{"compound": "the gas-phase dissociation SiCl(NH2) → Si(NH2) + Cl", "method": "r²SCAN-D4//ωB97X-D3(BJ)", "remark": "not checked against measurements", "bond dissociation energy D_0 [eV]": 4.47}